Calculated properties

crystal & case & theory & remark & total energy of the uncleaved crystal at matching strain relative to that of undeformed monoclinic bulk (space group P21/c) [meV per cation] \\
\hline
free-standing ZrO2(111) (cubic P-43m parent phase, thickness of 5 cation layers) & at -1.5% biaxial strain, bare, held to its symmetry & LDA on r2SCAN+rVV10 geometries & not checked against measurements & 60.9 \\